DFT results

low-density amorphous InGaZnO4 (5.53 g/cm³), O atom (neighbours Zn at 2.06 Å (which has 4 O), In at 2.09 Å (5 O), In at 2.12 Å (3 O), In at 2.17 Å (5 O); 2.53 Å from the defect) at an O vacancy holding one H (charge -1; as H on metal; the missing O was bonded to 1 In, 1 Ga and 1 Zn; nearest metals Ga at 1.8 Å, Zn at 1.9 Å, In at 2.6 Å, Ga at 2.8 Å and Ga at 3.4 Å)
functional: DFT (r2SCAN)
remark: such values missed their lab check; a learned potential made the glass; metals trap two of the electrons, and in HSE06 such forms are almost never as stable as charge +1; the sign means little, as η is near 1
¹⁷O quadrupole coupling constant (C_Q): 2.02 MHz
EFG asymmetry parameter η: 0.99